{"formula": "AlN", "sg": "P63mc", "case": "ordered alloy with Sc on 1 of 8 Al sites, wurtzite, charge-neutral Al7ScN8 supercell, space group P3m1, uniaxial tension along [0001], other stress components relaxed", "xc": "r²SCAN", "Cauchy stress at 1% tensile strain [GPa]": 2.76, "Cauchy stress at 2.5% tensile strain [GPa]": 7.14, "Cauchy stress at 5% tensile strain [GPa]": 14.6, "Cauchy stress at 7.5% tensile strain [GPa]": 22.0, "Cauchy stress at 10% tensile strain [GPa]": 28.8, "Cauchy stress at 12.5% tensile strain [GPa]": 34.0}